Task: estimate the ωB97M-V//r²SCAN+rVV10 result for CF2/GaN(10-10) with Ga–F capping on every top Ga and N–H capping on every top N (associative (non-dissociative) adsorption at 1.01 nm⁻²) (remark: not checked against measurements; at best metastable, as a reacted form is lower in r2SCAN+rVV10; a bond of the surface opens).
Answer: adsorption energy (negative if bound) -0.84 eV

Q: What does HSE06 hybrid DFT give for a complex of a vacant zirconium site and tungsten at the hafnium position (VZr–WHf) in ordered Hf0.5Zr0.5O2 (space group Pc) (polar orthorhombic phase, Hf and Zr in alternate (001) planes, charge -3, spin 1/2, about C1 symmetry, nucleus: Zr with 7 O at 2.04 to 2.25 Å, 3.47 Å from the atom with the most spin) (remark: hardly checked against measurements for such a metal; the isotropic part lacks core polarization)?
A: The axial ⁹¹Zr hyperfine coupling b (A∥ = a + 2b) is -0.69 MHz.